Simulation summary

## electron-induced loss of a singly charged fluorine cation from gas-phase GaF2Br leaving neutral GaFBr and 2 free electrons
PBE0-D3(BJ)//ωB97X-D3(BJ) results
remark: not checked against measurements
thermodynamic threshold (T = 0 K): 22.37 eV

## gas-phase FeH(CO)3⁺ production via e⁻ + FeH(CO)4 → FeH(CO)3⁺ + CO + 2e⁻
ωB97M-V//ωB97X-D3(BJ) results
remark: not checked against measurements; far from the other functionals
thermodynamic threshold (T = 0 K): 8.64 eV

## the gas-phase dissociative electron attachment e⁻ + GaMe2(nBu) → GaMe(nBu) + CH3⁻
PBE0-D3(BJ)//ωB97X-D3(BJ) results
remark: not checked against measurements
thermodynamic threshold (T = 0 K): 3.19 eV

## electron-induced loss of a singly charged bromine cation from gas-phase NbBr3 leaving neutral NbBr2 and 2 free electrons
r²SCAN-D4//ωB97X-D3(BJ) results
remark: not checked against measurements
thermodynamic threshold (T = 0 K): 15.59 eV